Compound & Symmetry & System & Functional & Remark & Result \\
\hline
RhCl(CO)$_2$* → RhCl(CO)* + CO* step on a mixed Al/Rh-terminated RhAl(110) slab carrying 5.9 co-adsorbed CH$_3$ per nm² & - & 1.01 nm² cell & RPBE//rev-vdW-DF2 & - & ΔΔE_TS (covered − clean, each vs. gas phase) 1.36 eV \\
P(001) surface & Cmce & black-phosphorus-type structure, axes a < c < b, 17.9 Å slab, with a stepped cut in a cell of 3.30 × 10.68 Å & r2SCAN+rVV10 & may be a surface state & ionization energy from the highest occupied level 4.95 eV \\
monoclinic ZrO2 & P21/c & Sr on Zr's site, net spin 0 μB at charge 0 and 1 μB at charge -1, in a metastable form at charge -1 & DFT-r2SCAN & one charge is never the lowest (negative U); one vibration describes it poorly; from an extrapolated curve; such values missed their lab check & Huang–Rhys factor on the q = 0 potential energy surface, starting from the q = -1 structure 34; Huang–Rhys factor on the q = -1 potential energy surface, starting from the q = 0 structure 100 \\
W$_2$N & I4$_1$/amd & freestanding [100]-oriented nanowire, 0.93 nm in diameter,, 24 atoms per repeat, as W16N8, 300 K, current along the wire & PBEsol + non-self-consistent spin-orbit coupling on rescaled r2SCAN geometries & not checked against measurements & ballistic conductance 3.81 G₀; specific ballistic conductance G$_b$/A 0.442 ×10¹⁵ S/m²; ballistic conductance per unit area normalised by its bulk value 0.496; relative conductivity σ/σ$_{bulk}$ (constant-τ approximation, same τ for both) 0.360 \\
metal-insulator-metal stack (amorphous HfO$_2$, Ti$_3$AlC(001) electrodes) & - & O atom (bonded to 1 Ti at 1.95 Å and 3 Hf at 2.03 to 2.70 Å; 2.8 Å from the defect's centre; 1.9 Å into the amorphous HfO2 from the electrode's outer plane) at interstitial N (0.3 Å outside the electrode's outer plane) in a stack & r2SCAN ΔSCF & atoms' shifts narrowly missed their lab check; one small model of the interface; the stack's own moments are left out; the shift's zero is unsure by a few tenths of an eV & O 1s core-level shift (CLS) referenced to the average binding energy 3 to 5.5 Å from the metal in amorphous HfO$_2$ with the defect absent -0.23 eV \\
H absorbed interstitially just under the Al-terminated Al$_3$Ti(110) surface & - & the most weakly bound atom of an adsorbed layer of 10.0 H atoms/nm² (7 per cell), with the others left on the surface, most stable site 2.15 to 5 Å deep & r2SCAN+rVV10 on rescaled rev-vdW-DF2 geometries & the same calculation in rev-vdW-DF2 missed its lab check on pure metals & E$_{rel}$ with respect to H_ads 0.33 eV \\
Si(001)–SiO$_2$ interface & - & O atom (bonded to 2 Si at 1.59 to 1.65 Å with an angle of 168°; 3.1 Å from the defect's centre; 1.0 Å into the Si from the interface) at a Si dangling bond (backed by three Si, a model of the Pb1 centre) with added O (charge +1; 0.8 Å into the Si from the interface) in a stack & HSE06 ΔSCF & atoms' shifts narrowly missed their lab check; one small model of the interface; the defect has rebonded away from its first site; includes this model's interface dipole & O 1s chemical shift from the average binding energy in the bulk-like region of the amorphous SiO$_2$ in the absence of the defect -0.85 eV \\
gas-phase formation of SiF(OH)$_3$ and HF from SiF$_2$(OH)$_2$ and H$_2$O by protonolysis & - & - & r2SCAN-D4//ωB97X-D3(BJ) & the same calculation in ωB97M-V missed its lab check on activation energies & ΔH‡ (298 K, singlet path, vs. separated reactants) 74.7 kJ mol⁻¹ \\
gaseous RuBr(CO)3 & - & name: bromotricarbonylruthenium & G0W0@ωB97X-D3(BJ)//ωB97X-D3(BJ) & not checked against measurements & negative of the energy of occupied level 1 relative to vacuum, counted from the highest, degenerate levels grouped 9.0 eV; negative of the energy of occupied level 2 relative to vacuum, counted from the highest, degenerate levels grouped 9.1 eV; negative of the energy of occupied level 3 relative to vacuum, counted from the highest, degenerate levels grouped 9.9 eV; negative of the energy of occupied level 4 relative to vacuum, counted from the highest, degenerate levels grouped 9.9 eV; negative of the energy of occupied level 5 relative to vacuum, counted from the highest, degenerate levels grouped 10.3 eV; negative of the energy of occupied level 6 relative to vacuum, counted from the highest, degenerate levels grouped 10.5 eV \\
gas-phase formation of Hf(PH$_2$)I$_3$ and HI from HfI$_4$ and PH$_3$ by protonolysis & - & - & transition-state theory with Eckart tunneling on r2SCAN-D4//ωB97X-D3(BJ) & the same calculation in ωB97M-V missed its lab check on rates & log10 of the high-pressure-limit rate constant (cm³ molecule⁻¹ s⁻¹) at 100 °C -31.1; log10 of the high-pressure-limit rate constant (cm³ molecule⁻¹ s⁻¹) at 200 °C -27.2; log10 of the high-pressure-limit rate constant (cm³ molecule⁻¹ s⁻¹) at 300 °C -24.6; log10 of the high-pressure-limit rate constant (cm³ molecule⁻¹ s⁻¹) at 400 °C -22.7 \\
amorphous Ga-Zn mixed oxide with a molar Ga-to-Zn ratio of 5:1 & - & O atom (bonded to 4 Ga at 1.88 to 2.04 Å), defect-free, quenched sample 3 & LAK on r2SCAN geometries & such values missed their lab check; a learned potential made the glass; the sign means little, as η is near 1 & ¹⁷O C_Q 2.62 MHz \\
MoP & P-6m2 & interstitial In & PBEsol on r2SCAN geometries & not checked against measurements; it pushes an atom of P off its site & E$_{sol}$(In) vs. bulk In 7.71 eV \\
amorphous In-Ga mixed oxide with a molar In-to-Ga ratio of 1:5 & - & O atom (bonded to 3 Ga at 1.85 to 1.97 Å), defect-free, quenched sample 5 & LAK on r2SCAN geometries & such values missed their lab check; a learned potential made the glass; the sign means little, as η is near 1 & ¹⁷O C_Q -4.31 MHz \\
W$_2$C & P$\bar{3}$1m & Mn atom occupying a W lattice site ($\mathrm{Mn_{W}}$), rich limits set by the pure elements or spontaneous vacancies, ignoring other compounds & optB86b-vdW on r2SCAN geometries & not checked against measurements & solution energy of Mn under W-rich conditions, relative to bulk Mn 0.10 eV; solution energy of Mn under C-rich conditions, relative to bulk Mn 0.02 eV \\
HfN & Fm$\bar{3}$m & vacancy-mediated migration of Sb, on Hf's site, paired with a vacancy of Hf & DFT-r2SCAN & not checked against measurements & solute–vacancy binding energy (positive = attractive) 0.48 eV \\
amorphous In-Ga mixed oxide with a molar In-to-Ga ratio of 1:2 & - & O atom (bonded to 1 In and 2 Ga at 1.85 to 2.05 Å), defect-free, quenched sample 4 & r2SCAN with semicore states & such values missed their lab check; a learned potential made the glass & ¹⁷O C_Q 5.21 MHz \\
Cu & Fm$\bar{3}$m & (100) cleavage through a layer of substitutional P on Cu sites, 3.92 P per nm² or 1 per 4 primitive cells of the plane, neutral cell, cut between atomic planes 1.79 Å apart, with P on the relaxed surface after cleaving & DFT-r2SCAN & - & P Bader charge -0.58 e; nearest P–Cu separation 2.492 Å; P height above the topmost host atom -0.02 Å \\
amorphous Al2O3 between TiN(001) electrodes with 5.2 more O per nm² & - & N atom (bonded to 5 Ti at 2.07 to 2.20 Å; 3.1 Å from the defect's centre; in the electrode's outer plane) at N on O's site (1.9 Å into the amorphous Al2O3 from the electrode's outer plane) in a stack & LAK ΔSCF on r2SCAN geometries & atoms' shifts narrowly missed their lab check; one small model of the interface; the stack has a lower, rebuilt form & N 1s core-level shift relative to the same atom in the defect-free structure -0.15 eV \\
α-cristobalite SiO$_2$(101) with a single-silanol density of 4.9 nm⁻² & - & band of the O-H stretch of weakly hydrogen-bonded OH bonded to Si (one mode per cell) at the reacting site after the step O-HfCl3* + H2Se → O-HfCl2(SeH)* + HCl (earlier: HfCl4 binds at O-H and loses Cl as HCl), 1.6 nm² cell & r2SCAN+rVV10 & such values missed their lab check in r2SCAN+rVV10; the product may have lower forms & harmonic frequency 3404 cm-1; harmonic freq. (deuterated, H → D) 2482 cm-1 \\
Mg-substituted AlP (F-43m, Al-site dopant fraction 6.25%, dopant concentration 1.5×10²¹ cm⁻³) & - & periodic array of neutral dopants, at the undoped r2SCAN lattice, no spin-orbit coupling & HSE06 on r2SCAN geometries & not checked against measurements & doping-induced shift of the lowest sublevel of the split valence band edge -0.562 eV; share of the valence-band-edge spectral weight in the lowest split level 8 %; valence band edge shift due to doping (second split component from the bottom) 0.130 eV; spectral weight in the next-to-lowest level arising from valence band edge splitting 91 % \\
La-doped antipolar orthorhombic Pbca ZrO$_2$ with 6.25% La on the cation sites and 1.56% charge-compensating O vacancies on the O sites & - & clamped to the polar phase's (001) plane at -2% biaxial strain, in its own lowest orientation, one quasi-random Zr30La2O63 cell & DFT-PBEsol & not checked against measurements & shortest cell edge in the pseudocubic setting 4.975 Å; middle pseudocubic lattice parameter 5.179 Å; largest of the three pseudocubic cell lengths 5.286 Å \\
regular Si-O bond in the near-interface region of SiO$_2$ on the polar surfaces of the 4H polytype of SiC (model 4) & - & 1.4 Å into the amorphous SiO2 from interface 1, the Si face, (0001), of 4H-SiC against SiO2, total charge 0, reaction: Si-O + H2 → Si-H + H-O & HSE06 + transition-state theory with a kT/h prefactor & one path at one site in one model; not checked against measurements & log10(k$_{forward}$ [s⁻¹]), ZPE included, at 125 °C -17.6; log10(k$_{forward}$ [s⁻¹]), ZPE included, at 400 °C -4.9; log10 k_−1 (k_−1 in s⁻¹, reverse step, ZPE-corrected) at 125 °C 2.7; log10 k_−1 (k_−1 in s⁻¹, reverse step, ZPE-corrected) at 400 °C 7.1 \\
gas-phase ligand exchange between SiH(CH$_3$)$_3$ and SiH$_4$ to form SiH$_2$(CH$_3$)$_2$ and SiH$_3$CH$_3$ & - & - & CCSD(T)//ωB97X-D3(BJ) & not checked against measurements & ΔH‡ (298 K, singlet path, vs. separated reactants) 296.1 kJ mol⁻¹ \\
bare WC(0001), ending in W & - & ordered monolayer of the carboxylic acid C11H5F17O2 (R-COOH → RCOO* + ½ H2, R = 1H,1H,2H,2H-perfluorodecyl) & BEEF-vdW on rev-vdW-DF2 geometries & this kind of calculation missed its lab check; at one density or more, a carboxylate has bent over, and binds through its carbon too & grafting density σ with minimum energy per molecule (σ = 2.28, 2.73 or 3.42) 3.42 molecules/nm² \\
ZrAl3 & I4/mmm & D023 structure, in tension along [110], other stresses relaxed & DFT-PBEsol & - & true tensile stress σ at ε = 15% 17.2 GPa; true tensile stress σ at ε = 17.5% 17.5 GPa; true tensile stress σ at ε = 20% 17.1 GPa \\
AlI3 adsorbed on Al-terminated θ-CuAl2(001) precovered with 6.8 I per nm² & - & 1.46 nm² cell & optB88-vdW//rev-vdW-DF2 & the same calculation in rev-vdW-DF2 missed its lab check on clean surfaces; the surface itself rearranges; an adsorbed state may be short-lived; it binds differently on the clean surface & weakening of adsorption relative to the clean surface (positive if weaker) 1.59 eV \\
MgO & - & Cu atom occupying a Mg lattice site ($\mathrm{Cu_{Mg}}$), net spin 2 μB at charge +1 and 1 μB at charge 0 & DD-r2SCAN & such values missed their lab check & reorganisation energy λ for q = +1, starting at the q = 0 equilibrium geometry 1.27 eV; Huang–Rhys factor on the q = +1 potential energy surface, starting from the q = 0 structure 18; effective phonon energy ħΩ in charge state +1, along the +1/0 configuration coordinate 65 meV; reorganisation energy λ for q = 0, starting at the q = +1 equilibrium geometry 1.41 eV; Huang–Rhys factor on the q = 0 potential energy surface, starting from the q = +1 structure 19; effective phonon energy ħΩ in charge state 0, along the +1/0 configuration coordinate 68 meV \\
rutile SnO$_2$(110), initially clean, with 6.2 adsorbed H per nm² & - & removal of one surface atom as H2O(g), 1.29 nm² cell & r2SCAN+rVV10 & not checked against measurements; a rebuilt layer, which a real surface needn't reach; an upper bound; electrons probably enter the slab's conduction band, so it's sensitive to the cell and method; sensitive to the slab's thickness & E$_{removal}$ (easiest site found, any ligands from the surface) 1.01 eV \\
gas-phase ligand exchange between ScBr$_3$ and In(CH$_3$)$_3$ to form Sc(CH$_3$)Br$_2$ and In(CH$_3$)$_2$Br & - & - & ωB97M-V//ωB97X-D3(BJ) & not checked against measurements & enthalpy of reaction at 298 K 34.9 kJ mol⁻¹; reaction Gibbs energy Δ$_r$G at 100 °C and 1 bar 29.2 kJ mol⁻¹; reaction Gibbs energy Δ$_r$G at 200 °C and 1 bar 27.5 kJ mol⁻¹; reaction Gibbs energy Δ$_r$G at 300 °C and 1 bar 25.7 kJ mol⁻¹; reaction Gibbs energy Δ$_r$G at 400 °C and 1 bar 23.9 kJ mol⁻¹ \\
Al3V & I4/mmm & jump of one host V atom into a neighboring V vacancy, 3.75 Å jump with fractional vector -1, 0, 0, D022 structure & r2SCAN + a wind-force scattering model & this method missed its lab check; the scattering model may not suit this case; may be far off, as the crystal has few carriers; rough, as the atom's moment jumps along the path; the functionals differ widely; not relaxed in its magnetic state; the calculated sign isn't robust; its sign is often wrong in transition metals & electron-wind coefficient K = Z*$_{wind}$ ρ for current along the jump (negative for a push along the electron flow) -109 micro-ohm cm \\
adsorbate-free Al(111) & - & C atom (bonded to H, 2 C and Zr; one of 5 alike) of intact adsorbed ZrCp(NMe2)3, coverage 0.91 per nm² & PBEsol ΔSCF on r2SCAN+rVV10 geometries & not checked against measurements; partly dissociated, with a bond stretched by over 18% & core-level C 1s binding-energy shift (relative to C bonded to H, 2 C and Zr in gaseous ZrCp(NMe2)3, after adding the adsorbate-free surface's work function) -0.69 eV \\
a-InGaZnO (In:Ga:Zn = 3:2:1) & - & In atom (bonded to 6 O; 3.65 Å from the defect) at an O vacancy holding one H (charge +1; as H on metal; the missing O was bonded to 1 In, 1 Ga and 1 Zn; nearest metals Ga at 1.7 Å, In at 2.0 Å, Zn at 3.2 Å, Ga at 3.2 Å and In at 3.7 Å) & DFT-r2SCAN & such values missed their lab check, which had only other elements; a learned potential made the glass; includes a lasting rearrangement of the glass & C_Q(¹¹⁵In) 148 MHz; quadrupolar asymmetry 0.73 \\